At the r2SCAN+SOC level, Ni5Pt6In [P2/m] shows an In orbital moment for magnetization along [−0.97 0 1] of -0.004 μ_B and a μ_orb of In (spins ∥ b) of -0.004 μ_B.
According to r2SCAN meta-GGA, TiMn3Ir2Al2 [P-4m2, tetragonal] has a Vzz(Ir) of 7.81 ×10²¹ V/m² and an EFG asymmetry (Ir) of 0.01.
According to r2SCAN meta-GGA, Ti4Mn2Ga5 [P2/m, monoclinic] has a universal anisotropy factor AU of 0.84.
At the r2SCAN+rVV10 level, Rb2AuI8 [C2/m, monoclinic] shows a Vzz(Au) of 16.4 ×10²¹ V/m² and an EFG asymmetry (Au) of 0.08.
At the r2SCAN meta-GGA level, AuZn2 [I4/mmm, tetragonal] shows a Vzz(Au) of -21.0 ×10²¹ V/m², an EFG asymmetry (Au) of 0.00, a size of the Au NMR quadrupolar coupling CQ of 278 MHz and a position of the highest-frequency peak in the gold NQR spectrum of 139 MHz.
At the r2SCAN meta-GGA level, the 197Au Mössbauer spectrum of CuAuAl2 [Pmm2] shows an Au quadrupole splitting of -1.61 mm/s, a Vzz(Au) of -14.8 ×10²¹ V/m² and an EFG asymmetry (Au) of 0.42.
According to HSE06 hybrid DFT, the random-alloy phase of SnS1−xTex (x = 0.25) [Pnma, orthorhombic] has a gap from the valence-band maximum to the Γ-point conduction-band edge of 1.32 eV.
According to r2SCAN meta-GGA, ScIrAl2 [Cmcm, orthorhombic] has a Vzz(Ir) of -7.75 ×10²¹ V/m² and an EFG asymmetry (Ir) of 0.03.
At the r2SCAN+rVV10 level, SO3 [P2_1/c, monoclinic] (evaluated at temperature T = 300 K) shows a median mean free path of heat-carrying phonons of 5.0 nm and a median relaxation time of heat-carrying phonons of 1.8 ps.
At the r2SCAN with HSE06 band edges level, V on Ir's site in IrF3 [R-3c] (remark: further charges may be stable) shows a charge-state transition level (2+/0) referenced to the VBM of 0.05 eV, a charge-state transition level (2+/0) under the CBM of 3.18 eV and a charge-state transition level (0/−) under the CBM of 0.68 eV.
At the r2SCAN+SOC level, CB electrons in Be(H2PO2)2 [P4_12_12, tetragonal] shows a maximum power factor per unit relaxation time (PF/τ) at 300 K of 9.3 ×10¹⁰ W/(m K² s), a maximum power factor per unit relaxation time (PF/τ) at 600 K of 11 ×10¹⁰ W/(m K² s) and a maximum power factor per unit relaxation time (PF/τ) at 900 K of 11 ×10¹⁰ W/(m K² s).
According to r2SCAN meta-GGA, Ta2OsB2 [P4/mnc, tetragonal] has an EFG asymmetry (Ta) of 0.56, a Vzz(Os) of -6.91 ×10²¹ V/m² and an EFG asymmetry (Os) of 0.00.
At the r2SCAN meta-GGA level, Tm2Au2In [P4/mbm, tetragonal] shows a ħω of the lowest plasmon of 11.84 eV.
At the HSE06 hybrid DFT level, interstitial Ti in TiS2 [R-3m, rhombohedral] shows a charge-state transition level (4+/3+) referenced to the VBM of 0.32 eV and a charge-state transition level (4+/3+) under the CBM of 0.33 eV.
According to r2SCAN meta-GGA, La2Zn4Ga3Si [P-4m2] has a B/G of 2.39.
According to r2SCAN meta-GGA, Ni2AuGa [P4/mmm] has a Vzz(Au) of -16.6 ×10²¹ V/m² and an EFG asymmetry (Au) of 0.00.